First-principles data

compound  system  functional  remark  result
a-As2Se3  reaction As-Se + H2 → As-H + H-Se of one molecule with one As-Se bond, at one 2.67 Å bond picked for a low transition state, with the attacked As bonded to 3 Se, and the leaving Se to 2 As at an angle of 108° to the bond  r2SCAN+rVV10  this method missed its lab check on reaction energies; a learned potential made the glass  reaction energy (from the free gas and the empty glass, negative if favourable) 0.63 eV
CH3OH* → CH3O* + H* on Ru(0001) with 3.1 nm⁻² of preadsorbed N,N'-dimethylacetamidinate  1.59 nm² cell, Me-amd: N,N'-dimethylacetamidinate  optB88-vdW//rev-vdW-DF2  not checked against measurements  reaction energy (each species adsorbed separately) -0.28 eV
clean Ge(001)-(2×1) apart from the reaction site  reaction Br* + H* → HBr(g) (recombinative desorption) at facing atoms of two dimer rows (Ge-Br and Ge-H), 2.56 nm² cell  HSE06-D3(BJ)//r2SCAN+rVV10  not checked against measurements  reaction energy (to the separated products) 1.79 eV
amorphous Si3N4 with 4.3 NH2 and 4.3 NH per nm²  etch step (*N)3SiF + HF(g) + HF(g) → (*N)2SiF2 + *NH + HF(g) (HF breaking the Si-N back bond, with a second HF as the proton's relay), at the Si that starts bonded to F at 1.61, N at 1.74, N at 1.74 and N at 1.75 Å, whose 1.74 Å bond breaks, 1.16 nm² cell  HSE06-D3(BJ)//r2SCAN+rVV10  not checked against measurements; its edge-sharing tetrahedra may be unusually reactive; one patch of a glass that a learned potential made; one site of one small amorphous model; the surface is metastable, as it has a lower form  reaction energy (from the separated reactants to the separated products) -1.06 eV; reaction energy (from the separated reactants to the adsorbed products, before desorption) -1.45 eV; desorption energy of the gaseous product 0.39 eV
the reaction N2O* → N2* + O* on Rh(111) precovered with 9.9 O per nm²  1.01 nm² cell  rev-vdW-DF2  not checked against measurements; the layer rearranges into a higher form than its reference, and a lower one may exist; the search may have missed a lower arrangement of the layer  reaction energy (each species adsorbed separately) -1.22 eV
dissociation of adsorbed CH3CHCH3 into adsorbed CH3CCH3 and H on Mo/Si-terminated tetragonal MoSi2(110)  -  rev-vdW-DF2  not checked against measurements  reaction energy (each species adsorbed separately) 0.06 eV
a-Ga2O3  reaction Ga-O + HBr → Ga-Br + H-O of one molecule with one Ga-O bond, at one 1.96 Å bond picked for a low transition state, with the attacked Ga bonded to 5 O, and the leaving O to 3 Ga at angles of 95° and 106° to the bond  rev-vdW-DF2 on r2SCAN+rVV10 geometries  the same calculation in r2SCAN+rVV10 missed its lab check on reaction energies; a learned potential made the glass; other bonds change too; the search is unsure in glasses with a metal; the molecule falls apart with no barrier; includes a lasting rearrangement of the glass  reaction energy (from the free gas and the empty glass, negative if favourable) -0.78 eV
the reaction Al(CH3)3F* + WOF3* → Al(CH3)2F* + WO(CH3)F3* on W(110)  -  RPBE//rev-vdW-DF2  this method puts whole depositions too far uphill; a pose with a barely broken bond is lower; a bond is so stretched that an adsorbate may be little more than its pieces  reaction energy (each species adsorbed separately) 0.08 eV
elementary step cyclo[CH(SiI3)CHCHCHCH]_ads → Cp_ads + SiI3_ads at the silicon-terminated Mo5Si3(110) surface  -  r2SCAN+rVV10//rev-vdW-DF2  not checked against measurements  reaction energy (each species adsorbed separately) -0.42 eV
reaction H2* + Cl* → HCl* + H* on Al-terminated RuAl(100) precovered with 5.6 Cl per nm²  1.07 nm² cell  rev-vdW-DF2  not checked against measurements; an adsorbed state may be short-lived; the search may have missed a lower arrangement of the layer  reaction energy (each species adsorbed separately) 0.51 eV
clean (001) face of ZrO2 in the monoclinic phase  etch step *ZrBr2 + HBr(g) → *ZrBr2-Br + H (on 1 O), where Br is shared with Zr (HBr splitting its H-Br bond; once the site has reacted with 2 HBr), 1.07 nm² cell  rev-vdW-DF2//r2SCAN+rVV10  not checked against measurements; other bonds change too; the product isn't quite the equation's; the surface is metastable, as it has a lower form  reaction energy (from the separated reactants to the product) 0.70 eV
CH2CH(CH2)O(a) → CH2CH(CH)O(a) + H(a) on the Ir(100) facet  -  r2SCAN+rVV10//rev-vdW-DF2  not checked against measurements  reaction energy (each species adsorbed separately) -0.17 eV